{"formula": "WInO3", "sg": "Pm-3m, No. 221", "case": "initial symmetry R3c", "xc": "LAK", "remark": "doubtful: it includes the strain energy of another functional's geometry", "ΔH_f [eV atom⁻¹]": -1.71}